Simulation summary

## amorphous InGaZnO4 of low density (5.24 g/cm³), O atom (bonded to 1 In and 2 Zn; 3.63 Å from the defect) at an O vacancy (charge 0; the missing O was bonded to 2 Ga and 1 Zn; nearest metals Ga at 1.7 Å, Ga at 1.8 Å, Zn at 1.9 Å, Zn at 2.9 Å and Zn at 3.6 Å)
DFT-r2SCAN results
remark: not checked against measurements; a learned potential made the glass; with the core hole its sign may differ
initial-state O 1s binding-energy shift (relative to its element's mean in the defect-free film): -0.78 eV
initial-state O 1s binding-energy shift (relative to the same atom without the defect): -0.18 eV